## Fe₅Ni in P4/mmm, -1.5% uniaxial strain along [001]
LDA results
remark: not the ground state
calculated Eg: 0.0 eV

## SbAlO₂S in P4mm
HSE06 results
calculated Eg: 2.1 eV

## In₅NP₃As in Imm2, -3% uniaxial strain along [100], other dimensions held
HISS+SOC results
calculated Eg: 0.8 eV

## ZnSc₂SnN₄ in I-4
SCAN0 results
calculated Eg: 4.3 eV

## Zn₂AsBr in I-42d
HSE06 results
calculated Eg: 2.2 eV

## In₂Ga₂NSb₃ in Cm, at 3 GPa
HSE06 results
calculated Eg: 0.0 eV

## Ba₃SrTa₂S₉ in P-3m1
DD-r2SCANH results
calculated Eg: 1.7 eV

## Pt₃Se₆S₂ in P1
HSE06 results
calculated Eg: 0.0 eV

## HfTa in Fd-3m, on the lattice of HfW
HISS results
calculated Eg: 0.0 eV

## YAsO₃ in R3m
LDA results
calculated Eg: 3.9 eV

## BaPtF₆ in R-3m
LDA results
calculated Eg: 2.4 eV

## ScBiO3 in Cc, -3% biaxial strain in the (001) plane
LDA results
calculated Eg: 2.4 eV

## Rb2TeCl4I2 in I4/m
r2SCAN results
calculated Eg: 2.2 eV

## CsVCl₆ in C2/m
TASK results
calculated Eg: 1.2 eV

## Ca₂Ir₂GaSi in P4mm
LDA results
calculated Eg: 0.0 eV

## ScInSe2 in P63/mmc, -1% biaxial strain in the (0001) plane
HSE06 results
calculated Eg: 0.5 eV

## Ga₃AlSb₂PN in Pm
HSE06 results
calculated Eg: 0.0 eV

## BaAs₂ in C2/c
OFR2 results
calculated Eg: 0.0 eV

## CsPbSe₃ in P-1
HSE06 results
calculated Eg: 1.3 eV

## WPd₃ in P6₃/mmc, on the lattice of WRh3
rev-vdW-DF2 results
calculated Eg: 0.0 eV

## Sr2ThLi2Te5 in C2/m
DD-RSH-CAM results
calculated Eg: 1.6 eV

## MgSeO₄ in Pmn2₁
HSE06 results
calculated Eg: 5.3 eV

## V3TaRu2 in P4/mmm
PBEsol results
calculated Eg: 0.0 eV

## ordered In₀.₂Al₀.₈As₀.₄Sb₀.₆ in Cm, -1% uniaxial strain along [010]
CAM-B3LYP results
calculated Eg: 4.3 eV